SrH₂ (space group Fm-3m, No. 225), temperature: 300, carriers: holes, doping: 19 by r²SCAN => ε∞ used in AMSET 3.4, total (electronic + ionic) dielectric constant passed to AMSET 8.7, effective polar-optical-phonon (POP) energy 124 meV, longitudinal modulus used as AMSET input 72 GPa